Calculated properties

| Formula | Space group | Method | Result |
|---|---|---|---|
| MgAl₂HfN₄ (magnesium aluminum hafnium nitride) | P2/m, #10 | PBEsol | ΔE_f -1.4 eV atom⁻¹ |
| ordered In₂.₅Al₀.₅N₂As | P3m1, #156 | PET-MAD-S 1.6 (machine-learned potential) | single-crystal elastic constant C44 33.18 GPa; Poisson's ratio (Hill) 0.326; estimated Vickers hardness (empirical correlation) 5.965 GPa; polycrystalline longitudinal sound velocity 5.015 km s⁻¹; polycrystalline transverse sound velocity 2.549 km s⁻¹; θ_D from the mean sound velocity 322.4 K |